Crystal; Space group; Theory; Result
Cr2NiB2; P4/mbm; r2SCAN; "average Cr Bader charge 0.97 e; average Ni Bader charge -0.30 e; average B Bader charge -0.82 e"
Ca2AuIn; P4/mmm; r2SCAN; "perceptual lightness L* 79; a* value 5; b* (CIELAB color) 11; C* (CIELAB color) 12"